{"compound": "Li4MnBr6F", "space_group": "F-43m, no. 216", "method": "HSE06 hybrid DFT", "maximum absolute local magnetic moment on Mn (atomic-sphere integration) [Bohr magnetons]": 4.17}
{"compound": "NaCr2ThO8", "space_group": "I-4m2, no. 119", "method": "HSE06 hybrid DFT", "maximum absolute local magnetic moment on Cr (atomic-sphere integration) [Bohr magnetons]": 0.76}